Computed values

Formula	Symmetry	Functional	Relative increase in electrical resistivity with temperature at room temperature [% per K]	77 K resistivity [micro-ohm cm]	8 nm wire resistivity at room temperature along the best of three axes [micro-ohm cm]	Current-weighted average electron MFP ⟨ℓ⟩ at room temperature [nm]	Drude lifetime τD at room temperature [fs]	κe (Wiedemann–Franz, 300 K) [W/(m K)]
NaZr2AsTe2	R-3m	PBEsol + SOC	0.35	16	79	4.3	7.3	8.9
cubic Laves phase Mg2Th	-	PBEsol + SOC	0.34	12	76	3.5	8.4	13
kotulskite (PdTe)	P63/mmc	r2SCAN	0.34	6.0	32	4.6	5.3	26
Hf3Ge2	P4/mbm	r2SCAN	0.35	8.0	55	4.1	9.2	16
Al6Ga2Co	#189	r2SCAN	0.35	4.1	21	8.1	5.8	36
Ba2NiSi3	P-62m	r2SCAN	0.37	9.0	24	5.1	13	14
antiperovskite CdNi3N	-	r2SCAN	0.37	6.7	61	6.7	9.9	18
tetragonal tin monophosphide	-	r2SCAN	0.38	1.1	17	15	10	86
NiMg2La	#63	r2SCAN	0.35	11	48	4.0	8.7	13
In8Mg4Ba	#139	r2SCAN	0.34	4.1	33	7.9	7.4	38
NbB3	C2/c	PBEsol	0.47	1.1	26	8.6	13	44
ordered W0.5Mo0.5	#227	PBEsol + SOC	0.38	0.84	19	14	14	100